DFT results

amorphous In-Ga-Zn oxide (In:Ga:Zn = 2:3:1), In atom (bonded to 5 O; 2.84 Å from the defect) at an O vacancy (charge +2; the missing O was bonded to 1 In, 1 Ga and 1 Zn; nearest metals In at 2.8 Å, Zn at 2.9 Å, Ga at 3.1 Å, In at 3.3 Å and Ga at 3.5 Å) / LAK on r2SCAN geometries (remark: such values missed their lab check, which had only other elements; a learned potential made the glass; includes a lasting rearrangement of the glass) / nuclear quadrupole interaction constant C_Q(¹¹⁵In) 458 MHz
fluorine substituting for oxygen in amorphous indium gallium oxide with In:Ga = 1:5, on a host O site, original nearest neighbours Ga (1.87 Å), Ga (1.89 Å) and In (2.13 Å) / HISS (remark: a learned potential made the glass; not checked against measurements; one site in one model) / transition level ε(+/-) measured down from the CBM -0.15 eV
α-cristobalite SiO2(101) surface with a coverage of 4.9 F/nm², etch step (*O)2SiF2 + CF4(g) → (*O)SiF3 + *OCF3 (CF4 breaking the Si-O back bond; once the site has reacted with 1 HF), A_cell = 1.63 nm² / transition-state theory on HSE06-D3(BJ)//r2SCAN+rVV10 with a CCSD(T) cluster correction (remark: r2SCAN+rVV10 missed its lab check on barriers) / base-10 logarithm of the reaction rate in s⁻¹ per unoccupied site, starting from the gaseous reactant at 1 Torr and 25 °C -59.4 / base-10 logarithm of the reaction rate in s⁻¹ per unoccupied site, starting from the gaseous reactant at 1 Torr and 250 °C -33.2 / base-10 logarithm of the reaction rate in s⁻¹ per unoccupied site, starting from the gaseous reactant at 1 Torr and 600 °C -19.1 / log₁₀[k(25 °C)/s⁻¹] for reaction from the adsorbed complex -51.2 / log₁₀[k(250 °C)/s⁻¹] for reaction from the adsorbed complex -24.3
amorphous Si3N4 (NH2: 4.3 nm⁻², NH: 4.3 nm⁻²), C atom (bonded to 3 H and N; one of 8 alike) of intact adsorbed Ti(NMe2)4, adsorption density 0.86 nm⁻² / PBEsol ΔSCF on r2SCAN+rVV10 geometries (remark: its lab check passed, but had no case like this; one small patch, and a learned potential made the glass; the surface is metastable, as it has a lower form; partly dissociated, with a bond stretched by over 18%; a bond of the surface opens) / C 1s binding energy (referenced to the vacuum level of the adsorbate-free surface, calibrated to one measured line) 289.93 eV
CHCHCHCHCCHC(ads) → CHCCHCHCCHC(ads) + H(ads) on the Ru(10-11) surface / rev-vdW-DF2 (remark: this method missed its lab check; close to its periodic image, so may depend on the cell's size) / activation energy from the adsorbed reactant 0.28 eV
association complex formed by MoO2I2 and Al(CH3)2Cl in the gas phase before they exchange ligands to yield MoO2ClI and Al(CH3)2I, total electron spin 0 / PBE0-D3(BJ)//ωB97X-D3(BJ) (remark: not checked against measurements) / ΔH(298 K) relative to separated reactants -80.3 kJ mol⁻¹
gas-phase dissociative electron attachment e⁻ + LiCp → Li⁻ + Cp / B2GP-PLYP-D3(BJ)//ωB97X-D3(BJ) (remark: not checked against measurements) / thermochemical reaction threshold ΔE(0 K) 3.22 eV
alpha-Al2O3, Co-on-Al substitution (Co(Al)), defect density 1e20 cm-3, -1 charge state, 3 unpaired spins, 300 K, BTE-RTA, electron-phonon scattering not included / PBEsol (partly with r2SCAN force constants) + T-matrix and Boltzmann transport (remark: the same calculation in r2SCAN missed its lab check on dopants that give free carriers; the defect's scattering is probably a little low; leaves out scattering by the defect's spin or reorientation) / vibrational frequency below which modes carry 50% of the phonon heat flux 4.2 THz / phonon mean free path ℓ at which the normalised accumulated κ is 50% 48 nm
gas-phase reaction Mo(N(CH3)2)4 + SiH3OH → Mo(N(CH3)2)3(OSiH3) + HN(CH3)2, second reactant: a molecular model of a lone silanol, in its smallest model; surface modeled: silica / transition-state theory with Eckart tunneling on r2SCAN-D4//ωB97X-D3(BJ) (remark: not checked against measurements; overstated, as the saddle lies below the reactants) / common logarithm of the high-pressure limiting rate coefficient in cm³ molecule⁻¹ s⁻¹ at 100 °C -12.4 / common logarithm of the high-pressure limiting rate coefficient in cm³ molecule⁻¹ s⁻¹ at 200 °C -12.9 / common logarithm of the high-pressure limiting rate coefficient in cm³ molecule⁻¹ s⁻¹ at 300 °C -13.2 / common logarithm of the high-pressure limiting rate coefficient in cm³ molecule⁻¹ s⁻¹ at 400 °C -13.4
a single Cu adatom at a close-packed step, with Sn in every second site of its edge, of Cu(100) / r2SCAN+rVV10 (remark: this method missed its lab check on metal adatoms; the adatom is metastable, as it's lower once it enters or rearranges the surface; the added element's arrangement is assumed) / atomic adsorption energy at the ascending step edge, relative to the free atom (negative if bound) -3.836 eV
Pca2_1 Hf0.5Zr0.5O2:Sn with 6.25% Sn on the cation sublattice and 3.12% uncompensated O vacancies on the O sublattice, relaxed lattice parameters and positions (zero stress), one Hf15Zr15Sn2O62 SQS, no configurational averaging / DFT (PBEsol) (remark: not checked against measurements) / B_VRH 186 GPa / Hill-averaged shear modulus 96 GPa
one Ni adatom on free-standing monolayer 1H-MoS2 with one Mo replaced by Nb / r2SCAN+rVV10 (remark: this method missed its lab check) / E_sheet + E_free atom − E_sheet+atom at the most stable site 3.83 eV / most favorable site energy measured from bulk nickel 1.02 eV / most favorable site energy, adatom on the perfect sheet as reference -0.56 eV